First-principles data

## HfMn4Sc (space group F-43m)
DFT (r2SCAN) results
electrons per atom (filled shells, Sc 3d): 2.0
band centre from the Fermi level (filled shells, Sc 3d): -1.68 eV
electrons per atom (filled shells, Hf 5d): 3.3
band centre from the Fermi level (filled shells, Hf 5d): -1.86 eV
electrons per atom (filled shells, Mn 3d): 5.7
band centre from the Fermi level (filled shells, Mn 3d): -2.81 eV